Simulation summary

crystal; system; theory; remark; result
one Mo atom on free-standing monolayer 1H-MoS2 with a vacancy of one Mo and three of its S neighbours (cut from the upper face); at the transition state for passing through; r²SCAN+rVV10; a lower path may be missing; deformation energy of the sheet 1.49 eV
gas-phase reaction Rh(hfac)(CO)2 → Rh(hfac)(CO) + CO; hfac: hexafluoroacetylacetonato; a collision-limit estimate on CCSD(T)//PBE0-D3(BJ); not checked against measurements; "log10 of an upper bound on the high-pressure rate constant in s⁻¹ (200 °C) -5.9; log10 of an upper bound on the high-pressure rate constant in s⁻¹ (300 °C) -1.6; log10 of an upper bound on the high-pressure rate constant in s⁻¹ (400 °C) 1.3"